Computed values

## ScNbGe, (001)-oriented film, approximately 7 Å thick, indexed in the ordered unit cell, with As on the outermost Sc sites
HISS+SOC results
calculated band gap: 0.00 eV

## monoclinic SnGe9Si2 (Cm), As dopant on a Ge site (AsGe) (site 4 of 9), 1 out of 27
DFT (LDA) results
remark: doubtful
substitution energy E_sub: 0.52 eV

## (001) orthorhombic YWN2 surface (Pnma), 5.2 Å thick layer
DFT (r2SCAN) results
work function φ: 4.33 eV

## (10-10) trigonal CoPtCu4 surface (P-3m1), 4.5 Å thick layer
DFT (r2SCAN) results
avg. NN distance rNN: 2.426 angstrom
vertical distance between the film's topmost and bottommost nuclei: 3.425 angstrom
min. internuclear distance: 2.298 angstrom

## monoclinic VAl2Cl8 (C2/c)
M06-SX results
calculated largest energy gap near the Fermi level: 5.212 eV
calculated HOMO-LUMO energy gap ΔEHL: 5.212 eV
largest on-site spin moment: 2.715 μB

## L12 NbIr3, vanadium dopant on an Ir site, 1 out of 24
HSEsol results
average DOS within approximately ±0.4 eV of the Fermi level: 0.263 states/eV per atom

## tetragonal Y2Pt3AuGa4 (P-4m2), neutral Pt vacancy defect (VPt) (5-fold site), cell size N_atoms = 30
MS-PBEl results
average DOS within approximately ±0.4 eV of the Fermi level: 0.525 states/eV per atom

## Y2ScAu (Imm2), (010) surface, 10.2 Å film
DFT (r2SCAN) results
avg. NN distance rNN: 2.909 angstrom
vertical distance between the film's topmost and bottommost nuclei: 8.185 angstrom
min. internuclear distance: 2.756 angstrom

## Ca5Au4In (P4/mmm)
DFT-PBEsol results
cell parameter a: 3.552 angstrom
c: 18.70 angstrom
crystallographic density Dx: 7.763 g/cm³
avg. NN distance rNN: 3.104 angstrom
min. internuclear distance: 3.071 angstrom

## cubic MgPtTe (F-43m)
optB88-vdW results
average DOS within approximately ±0.4 eV of the Fermi level: 0.168 states/eV per atom

## Mg2Pd3Sn3 (P63/mcm), (10-11) surface, 10.9 Å film
hybrid DFT (HSE06) results
work function φ: 4.26 eV

## GdRu2B2 (Fddd), (010) surface, 6.7 Å film
DFT-PBEsol results
avg. NN distance rNN: 2.154 angstrom
vertical distance between the film's topmost and bottommost nuclei: 5.145 angstrom
min. internuclear distance: 1.992 angstrom